rVV10 gives TaIn2F8 (C2/m) a near-Fermi-level density of states (DOS, window half-width ≈ 0.4 eV) of 0.076 states/eV per atom.
PBEsol predicts that Se1 Te1 Ti1 (F-43m, cubic) has a near-Fermi-level density of states (DOS, window half-width ≈ 0.4 eV) of 0.525 states/eV per atom, a Hill-averaged shear modulus GH of 15.06 GPa, an aggregate Young's modulus Y (VRH) of 40.41 GPa, an elastic constant C11 of 58.79 GPa, an elastic constant C12 of 34.45 GPa and an elastic constant C44 of 17.36 GPa.
r2SCAN predicts that Ag1 Pd1 Sn4 (P4/mmm, tetragonal) has a near-Fermi-level density of states (DOS, window half-width ≈ 0.4 eV) of 0.422 states/eV per atom.
r2SCAN+D3(BJ) gives Au3 Ti1 (R-3m, rhombohedral) a near-Fermi-level density of states (DOS, window half-width ≈ 0.4 eV) of 0.935 states/eV per atom, a spin polarisation near the Fermi level of 46.87 % and a maximum local spin moment of 1.443 μ_B.
optB88-vdW gives As1 Pd1 Sr1 (I41md, tetragonal) a near-Fermi-level density of states (DOS, window half-width ≈ 0.4 eV) of 0.445 states/eV per atom.
LDA predicts that In2CuGa3O6 (C2/m) (-1.5% biaxial strain in the (001) plane) has a near-Fermi-level density of states (DOS, window half-width ≈ 0.4 eV) of 0.219 states/eV per atom.
r2SCAN+SOC predicts that Ge13C (I-4m2) has a near-Fermi-level density of states (DOS, window half-width ≈ 0.4 eV) of 0.073 states/eV per atom.
PBEsol predicts that In3Cr2NiO6 (C2/m) (remark: not the ground state) has a near-Fermi-level density of states (DOS, window half-width ≈ 0.4 eV) of 0.478 states/eV per atom, a spin polarisation near the Fermi level of 84.08 %, a Hill-averaged shear modulus GH of 59.80 GPa, an aggregate Young's modulus Y (VRH) of 158.1 GPa, a highest Γ-point phonon frequency of the simulation cell of 558.7 cm^-1 and a maximum local spin moment of 2.306 μ_B.
rVV10 predicts that Hf2SnPtSe8 (P2/m) has a near-Fermi-level density of states (DOS, window half-width ≈ 0.4 eV) of 0.284 states/eV per atom.
PBEsol predicts that Ag1 Au3 (Cmmm, orthorhombic) has a near-Fermi-level density of states (DOS, window half-width ≈ 0.4 eV) of 0.296 states/eV per atom.
HSE06+D3(BJ) predicts that Pt3 S1 Se1 Te4 (R3, rhombohedral) has a near-Fermi-level density of states (DOS, window half-width ≈ 0.4 eV) of 0.261 states/eV per atom and an E_mix (ref. Pt3SSe5 and Pt3STe5, both R3) of 6.374 meV atom⁻¹.
SG4 predicts that Ga5 In1 N1 P1 Sb4 (Pmm2, orthorhombic) has a near-Fermi-level density of states (DOS, window half-width ≈ 0.4 eV) of 0.087 states/eV per atom.
HSE06 predicts that As1 Bi6 La3 Sb2 (C2/m, monoclinic) has a near-Fermi-level density of states (DOS, window half-width ≈ 0.4 eV) of 0.460 states/eV per atom and a highest Γ-point phonon frequency of the simulation cell of 147.4 cm^-1.
r2SCAN+SOC predicts that HfAlB4 (P6/mmm) (2 + 2 superlattice) has a near-Fermi-level density of states (DOS, window half-width ≈ 0.4 eV) of 0.155 states/eV per atom.
PBEsol gives IrNi2Cu (P4/mmm) a near-Fermi-level density of states (DOS, window half-width ≈ 0.4 eV) of 1.239 states/eV per atom and a highest Γ-point phonon frequency of the simulation cell of 277.3 cm^-1.
LDA gives As1 Bi1 Hf1 (P4/nmm, tetragonal) (remark: doubtful) a near-Fermi-level density of states (DOS, window half-width ≈ 0.4 eV) of 0.231 states/eV per atom.